We ran r²SCAN+U+rVV10 and HSE06 on MnZrF₆·5H₂O in C2 and found that its elastic constant C46 is 0.4 GPa.
We ran r²SCAN and PBEsol+U on CoGa2Se4 in I-4 and found that its elastic constant C16 is 0.1 GPa.
When MgPtO₃ in R3c is calculated with r2SCAN, the elastic constant C11 is 319 GPa, the elastic constant C12 is 142 GPa, the elastic constant C13 is 157 GPa, the elastic constant C33 is 268 GPa, the elastic constant C44 is 134 GPa and the elastic constant C14 is -26.5 GPa.
We ran r2SCAN on ordered ZnTe₀.₂Se₀.₈ in I-4m2 and found that its elastic constant C11 is 108 GPa, its elastic constant C12 is 28.3 GPa, its elastic constant C13 is 49.6 GPa, its elastic constant C33 is 84.5 GPa, its elastic constant C44 is 39.0 GPa and its elastic constant C66 is 18.5 GPa.
We ran r2SCAN on SrCu2GeSe4 in Ama2 and found that its elastic constant C44 is 19.9 GPa, its elastic constant C55 is 26.5 GPa and its elastic constant C66 is 22.1 GPa.
When Mg₂MnN₃ in Cmc2₁ is calculated with r²SCAN and HSE06, the elastic constant C11 is 250 GPa, the elastic constant C12 is 107 GPa, the elastic constant C13 is 114 GPa, the elastic constant C22 is 243 GPa, the elastic constant C23 is 130 GPa and the elastic constant C33 is 101 GPa.
When ordered Ba₃As₀.₅P₁.₅ in R3 is calculated with r²SCAN+rVV10 and r²SCAN, the elastic constant C11 is 47.9 GPa, the elastic constant C12 is 29.0 GPa, the elastic constant C13 is 21.7 GPa, the elastic constant C33 is 33.3 GPa, the elastic constant C44 is 8.8 GPa and the elastic constant C14 is 0.7 GPa.
When Al₂SnO₄ in Ama2 is calculated with r2SCAN, the elastic constant C11 is 138 GPa, the elastic constant C12 is 43.1 GPa, the elastic constant C13 is 38.3 GPa, the elastic constant C22 is 112 GPa, the elastic constant C23 is 18.4 GPa and the elastic constant C33 is 143 GPa.
We ran r²SCAN and HSE06 on CsCrP₂S₇ in C2 and found that its elastic constant C11 is 75.1 GPa, its elastic constant C12 is 13.7 GPa, its elastic constant C13 is 7.2 GPa, its elastic constant C22 is 47.1 GPa, its elastic constant C23 is 3.9 GPa and its elastic constant C33 is 16.3 GPa.
We ran r²SCAN+U and HSE06 on Sr₄LaMn₅O₁₃ in Pm and found that its elastic constant C46 is -0.9 GPa.
We ran r²SCAN and HSE06 on BaIrSbO₆ in P312 and found that its elastic constant C11 is 202 GPa, its elastic constant C12 is 110 GPa, its elastic constant C13 is 53.9 GPa, its elastic constant C33 is 103 GPa, its elastic constant C44 is 32.7 GPa and its elastic constant C15 is 15.1 GPa.
When MgFeTi₄O₁₀ in Amm2 is calculated with r²SCAN+U and HSE06, the elastic constant C44 is 52.5 GPa, the elastic constant C55 is 71.5 GPa and the elastic constant C66 is 74.5 GPa.
When La₃AgSnSe₇ in P6₃ is calculated with r²SCAN+rVV10 and r²SCAN, the elastic constant C11 is 93.4 GPa, the elastic constant C12 is 31.0 GPa, the elastic constant C13 is 42.5 GPa, the elastic constant C33 is 81.8 GPa and the elastic constant C44 is 29.5 GPa.
When TeSe₃O₉ in Cc is calculated with r2SCAN, the elastic constant C46 is 8.4 GPa.
When Ag2HgSiSe3S in Cm is calculated with r²SCAN+rVV10 and r²SCAN, the elastic constant C46 is -1.3 GPa.
When Ba₂MgSb₂ in Cmc2₁ is calculated with r²SCAN+rVV10 and r²SCAN, the elastic constant C44 is 15.3 GPa, the elastic constant C55 is 25.6 GPa and the elastic constant C66 is 27.1 GPa.
When KPrSiS₄ in P2₁ is calculated with r²SCAN+rVV10 and r²SCAN, the elastic constant C46 is -0.9 GPa.
We ran r²SCAN+rVV10 and r²SCAN on ordered InAs₀.₇₅P₀.₂₅ in Pmm2 and found that its elastic constant C44 is 40.0 GPa, its elastic constant C55 is 40.0 GPa and its elastic constant C66 is 19.2 GPa.
When GaAlSe₃ in Cc is calculated with r²SCAN+rVV10 and r²SCAN, the elastic constant C44 is 22.7 GPa, the elastic constant C55 is 21.9 GPa, the elastic constant C66 is 27.2 GPa, the elastic constant C15 is 9.1 GPa, the elastic constant C25 is -9.3 GPa and the elastic constant C35 is -2.4 GPa.
When TeSe₂ in C2 is calculated with r²SCAN+rVV10 and r²SCAN, the elastic constant C44 is 28.8 GPa, the elastic constant C55 is 25.3 GPa, the elastic constant C66 is 10.8 GPa, the elastic constant C15 is 6.9 GPa, the elastic constant C25 is -8.4 GPa and the elastic constant C35 is 2.7 GPa.
When Ti₂Ni₂InBi in I-42d is calculated with r2SCAN, the elastic constant C11 is 222 GPa, the elastic constant C12 is 77.8 GPa, the elastic constant C13 is 76.9 GPa, the elastic constant C33 is 215 GPa, the elastic constant C44 is 59.4 GPa and the elastic constant C66 is 59.7 GPa.
We ran PBEsol+U on NiRhTeO₆ in P4₂nm and found that its elastic constant C11 is 251 GPa, its elastic constant C12 is 186 GPa, its elastic constant C13 is 143 GPa, its elastic constant C33 is 420 GPa, its elastic constant C44 is 86.9 GPa and its elastic constant C66 is 190 GPa.
We ran r2SCAN on Li₇TaO₆ in R3 and found that its elastic constant C15 is 11.5 GPa.
When Ca3MoN4 in Pmn21 is calculated with r2SCAN, the elastic constant C11 is 145 GPa, the elastic constant C12 is 102 GPa, the elastic constant C13 is 68.9 GPa, the elastic constant C22 is 148 GPa, the elastic constant C23 is 66.4 GPa and the elastic constant C33 is 86.3 GPa.
We ran r2SCAN on KB₂₁H₁₈ in C2 and found that its elastic constant C44 is 3.2 GPa, its elastic constant C55 is 2.9 GPa, its elastic constant C66 is 5.2 GPa, its elastic constant C15 is 0.3 GPa, its elastic constant C25 is 0.8 GPa and its elastic constant C35 is 2.4 GPa.
When huntite-type ErFe₃(BO₃)₄ in R32 is calculated with r²SCAN+U and HSE06, the elastic constant C11 is 352 GPa, the elastic constant C12 is 184 GPa, the elastic constant C13 is 110 GPa, the elastic constant C33 is 225 GPa, the elastic constant C44 is 50.1 GPa and the elastic constant C14 is 29.0 GPa.
We ran r²SCAN+rVV10 and r²SCAN on CsSmGeS₄ in P2₁2₁2₁ and found that its elastic constant C44 is 10.8 GPa, its elastic constant C55 is 6.9 GPa and its elastic constant C66 is 14.8 GPa.
When CH₅FO₄PSc in P2₁2₁2₁ is calculated with r²SCAN+rVV10 and r²SCAN, the elastic constant C44 is 44.0 GPa, the elastic constant C55 is 23.8 GPa and the elastic constant C66 is 26.5 GPa.
When HfAuIn in F-43m is calculated with r2SCAN, the elastic constant C11 is 187 GPa, the elastic constant C12 is 95.1 GPa and the elastic constant C44 is 71.4 GPa.
When YScO2S in P4mm is calculated with r2SCAN, the elastic constant C11 is 205 GPa, the elastic constant C12 is 64.1 GPa, the elastic constant C13 is 70.1 GPa, the elastic constant C33 is 156 GPa, the elastic constant C44 is 16.7 GPa and the elastic constant C66 is 83.3 GPa.
When Te₂O₅ in P2₁ is calculated with r2SCAN, the elastic constant C44 is 30.4 GPa, the elastic constant C55 is 21.2 GPa, the elastic constant C66 is 112 GPa, the elastic constant C15 is -9.3 GPa, the elastic constant C25 is -7.8 GPa and the elastic constant C35 is -14.7 GPa.
We ran r²SCAN+rVV10 and r²SCAN on ordered MoTe₁.₅Se₀.₅ in P3m1 and found that its elastic constant C11 is 141 GPa, its elastic constant C12 is 34.5 GPa, its elastic constant C13 is 11.7 GPa, its elastic constant C33 is 45.3 GPa, its elastic constant C44 is 17.3 GPa and its elastic constant C14 is 0.1 GPa.